DFT results

Q: What does r2SCAN with HSE06 band edges give for Al on Ge's site in SrCu2GeS4 [P3221] (in the growth that favours it most)?
A: The ΔHf (EF = E_VBM + Eg/2) is -0.11 eV.

Task: estimate the r2SCAN with HSE06 band edges result for interstitial H in K4SnO4 [P-1] (in the growth that favours it most) (remark: further charges may be stable).
Answer: ΔHf (EF = E_VBM + Eg/2) 0.08 eV

Task: estimate the r2SCAN with HSE06 band edges result for the point defect V_O in Ba2HfO4 [#139] (4e site at (0, 0, 0.16), most favorable growth conditions for the defect) (remark: further charges may be stable).
Answer: charge-state +2 formation energy (EF at the VB maximum) -5.94 eV, charge-state +1 formation energy (EF at the VB maximum) -3.13 eV and charge-state 0 formation energy (EF at the VB maximum) 1.01 eV

Q: What does r2SCAN give for a dilute Si solute in CaPt2 [P63/mmc] (remark: it replaces Pt)?
A: The solution enthalpy at the solid solubility limit is 0.27 eV and the volume change is -3.7 Å³ per solute atom.

Task: estimate the r2SCAN+rVV10 with HSE06 band edges result for Al vacancy in Sr3Al2As4 [C2/c] (remark: further charges may be stable).
Answer: unpaired-electron count n_unp at a net charge of +3 0.00, unpaired-electron count n_unp at a net charge of +1 0.00, unpaired-electron count n_unp at a net charge of -1 0.00, unpaired-electron count n_unp at a net charge of -2 1 and unpaired-electron count n_unp at a net charge of -3 0.00

Task: estimate the r2SCAN+rVV10 result for a configurationally random alloy of Fe0.062Ge0.938Se2 [#122].
Answer: E_form -0.3 eV/atom

Q: What does r2SCAN+rVV10 give for Sn3TeSeS [#11]?
A: The single-layer thickness (outermost atoms, center to center) is 7.57 Å, the bulk interlayer spacing is 8.21 Å and the shortest interlayer contact distance d_min is 3.46 Å.

Q: What does r2SCAN give for the (101) surface of K4GeO4 [P-1] (ending in K over K and 2 O)?
A: The directionally averaged tensile surface stress is 0.0 N/m.